{"formula": "O-precovered W(110) (θ_O = 0.5 ML, 2×1, threefold hollows) after F adsorption to a coverage of 10.6 nm⁻²", "case": "1.13 nm² slab cell", "xc": "r²SCAN+rVV10", "remark": "a rebuilt layer, which a real surface needn't reach; from a provisional projection", "ICOHP before modification, averaged over the intact back bonds to the O and W neighbors of surface W that goes on to bind 1 added F [eV]": -2.69, "post-modification mean ICOHP of intact back-bonds to O and W at surface W sites with 1 added F [eV]": -2.63}